{"compound": "MnCoGe", "space_group": "P-62m, hexagonal", "method": "r2SCAN", "average interband dielectric loss factor ε″ over the 800–2500 nm band": 22}
{"compound": "Y3Ga3AlGe2", "space_group": "P-62m, hexagonal", "method": "r2SCAN", "average interband dielectric loss factor ε″ over the 800–2500 nm band": 46}
{"compound": "Ba2GaAl2", "space_group": "C2/m, monoclinic", "method": "r2SCAN", "average interband dielectric loss factor ε″ over the 800–2500 nm band": 22}
{"compound": "GdPdSn", "space_group": "Pnma, orthorhombic", "method": "r2SCAN", "average interband dielectric loss factor ε″ over the 800–2500 nm band": 22}